formula; system; theory; remark; surface relaxation of the metal-layer spacing d_1,2 compared with the bulk crystal (first layer outermost, mean of both surfaces) [%]; surface relaxation of the metal-layer spacing d_2,3 compared with the bulk crystal (first layer outermost, mean of both surfaces) [%]; surface relaxation of the metal-layer spacing d_3,4 compared with the bulk crystal (first layer outermost, mean of both surfaces) [%]
vacuum-separated HfO2 (100) slab containing 6 cation planes and constructed from the cubic structure (space group Fm-3m); bare surfaces, constrained to its original symmetry; r2SCAN+rVV10; "this method missed its lab check; keeps its phase only while its symmetry is held"; -2.9; 0.9; -0.3